Computed values

We ran r2SCAN+rVV10 on W(CO)$_6$(ads) on bare monoclinic-phase HfO$_2$($\bar{1}$11) (molecular adsorption, coverage 0.76 nm⁻²) and found that its length of the shortest adsorbate-to-surface O-Hf bond is 2.17 Å, its length of the shortest adsorbate-to-surface C-O bond is 1.33 Å, its largest change in W–C bond distance upon adsorption is 0.150 Å and its largest change in C–O bond distance upon adsorption is 0.131 Å.